Simulation summary

LAK on r2SCAN geometries predicts that an O atom (bonded to 3 In; 2.74 Å from the defect) at an O vacancy holding two H (charge 0; as two H on metals; the missing O was bonded to 2 In, 1 Ga and 1 Zn; nearest metals Ga at 1.8 Å, In at 2.2 Å, In at 2.3 Å, Zn at 2.3 Å and In at 3.6 Å) in amorphous InGaZnO4 (cooled at 270 K/ps) (remark: such values missed their lab check; a learned potential made the glass) has a quadrupole coupling C_Q of ¹⁷O of -3.61 MHz.